First-principles data

PET-MAD-S 1.6 (machine-learned potential) gives Al7P4Sb3 in R3 a shear modulus (Hill average) of 37.74 GPa, a Young's modulus (Hill average) of 94.89 GPa, an elastic constant C11 of 122.0 GPa, an elastic constant C12 of 40.07 GPa, an elastic constant C13 of 32.56 GPa and an elastic constant C33 of 131.6 GPa.